Calculated properties

We ran HSE06 on an O vacancy (charge +1; the missing O was bonded to 1 In, 1 Ga and 2 Zn; nearest metals Zn at 1.8 Å, In at 2.0 Å, Zn at 2.3 Å, Ga at 2.5 Å and Zn at 3.2 Å) in a-In–Ga–Zn–O with cation ratio In:Ga:Zn = 1:1:2 (remark: not checked against measurements; a learned potential made the glass; it may ionize in a larger cell) and found that its relative energy E_rel (zero at the mean of the two neighboring charge states, positive for a never-stable form) is 0.36 eV.
We ran HSE06 on an O vacancy (charge +1; the missing O was bonded to 3 Ga; nearest metals Ga at 1.7 Å, Ga at 1.7 Å, Ga at 1.9 Å, Ga at 3.2 Å and Zn at 3.3 Å) in amorphous Ga-Zn oxide (Ga:Zn = 5:1) (remark: not checked against measurements; a learned potential made the glass) and found that its relative energy E_rel (zero at the mean of the two neighboring charge states, positive for a never-stable form) is 0.85 eV.
We ran HSE06 on an O vacancy holding one H (charge 0; as H on metal; the missing O was bonded to 3 Ga; nearest metals Ga at 1.6 Å, Ga at 1.9 Å, Ga at 2.1 Å, Ga at 3.6 Å and Ga at 3.6 Å) in amorphous gallium zinc oxide with an atomic Ga:Zn ratio of 2:1 (remark: not checked against measurements; a learned potential made the glass) and found that its relative energy E_rel (zero at the mean of the two neighboring charge states, positive for a never-stable form) is 0.96 eV.
When an O vacancy holding two H (charge +1; as two H on metals; the missing O was bonded to 2 Ga and 1 Zn; nearest metals Ga at 1.7 Å, Zn at 1.8 Å, Ga at 2.9 Å, Zn at 3.5 Å and Zn at 3.5 Å) in amorphous gallium zinc oxide with an atomic Ga:Zn ratio of 1:5 is calculated with HSE06 (remark: not checked against measurements; a learned potential made the glass), the relative energy E_rel (zero at the mean of the two neighboring charge states, positive for a never-stable form) is 1.73 eV.